Calculated properties

Within PW91, V2TaTiO8 (No. 10) (remark: doubtful: it includes the strain energy of another functional's geometry) is found to have an energy relative to the composition-weighted average of TiV3O8 and TiTa3O8 in their P2/m forms of -53.30 meV per atom.
VTa2TiO8 (No. 10) was studied in DFT-PBE (remark: doubtful: the cell and its end members may not have kept one structure), where its energy relative to the composition-weighted average of TiV3O8 and TiTa3O8 in their P2/m forms equals -82.81 meV per atom.